Simulation summary

As1 Ga1 In3 P3 [Cm, #8], point defect Zn_In (site 2 of 3), 1 in 12 | DFT (PBEsol) | energy of substitution 0.52 eV
Al7 Ni1 [P-1, #2], neutral point defect N_i, 32-atom cell, Ni-rich | r2SCAN meta-GGA (remark: doubtful: it includes the strain energy of another functional's geometry) | formation energy E_f -0.93 eV
Ti2PbC MAX phase, point defect Mg_Ti, 1 in 16 | DFT (PBEsol) | density of states within about 0.4 eV of the Fermi energy 0.472 states/eV per atom
Ba2 Nb1 O6 Ti1 [P4/mmm, #123], neutral point defect H_i, 30-atom cell | DFT (PBEsol) | density of states within about 0.4 eV of the Fermi energy 0.234 states/eV per atom
O3 Y2(0001) slab [R-3c, #167], 10.1 Å film | DFT (PBE) | avg. NN distance rNN 2.174 Å | height difference between the highest and lowest nuclei in the film 8.693 Å | minimum distance between any two atoms 2.068 Å
C1 Si3(11-20) slab [R3m, #160], 8.5 Å film | Tersoff (force field) | γ_surf 0.89 J/m^2
As4 Ca3 In2(0 0 1) slab [Pnnm, #58], 6.5 Å film | DFT (PBEsol) | avg. NN distance rNN 2.752 Å | height difference between the highest and lowest nuclei in the film 4.766 Å | minimum distance between any two atoms 2.625 Å
C1 N1 Nb1 Ta1 [Pm, #6], point defect W_Nb (site 3 of 3), 1 in 6 | SevenNet-0 (machine-learned potential) | energy of substitution 2.01 eV
rocksalt TiN(1 1 0) slab, 5.9 Å film | r2SCAN meta-GGA | electron work function 3.17 eV [observed: TiN (Fm-3m): work function = 3.9 eV (device electrode)]
ThGeO4 [I41/amd], (110) surface, 12.8 Å film | DFT (PBEsol) | γ_surf 1.09 J/m^2
Cl1 Ge1 P1 Sn1(11-20) slab [R3m, #160], 3.9 Å film | DFT (PBE) (remark: doubtful: it includes the strain energy of another functional's geometry) | γ_surf 0.17 J/m^2
Sn2SSe [R-3m], (11-20) surface, 6.2 Å film | DFT (PBEsol) | electron work function 4.17 eV